Mo2 Pd2 Ti1 V1 (space group Imma)
functional: r²SCAN
V/N: 15.0 Å^3/atom